r2SCAN+D3(BJ)-ATM predicts that VWS3Se (space group P3m1) (at 4 GPa) has a V/N of 17 Å^3/atom.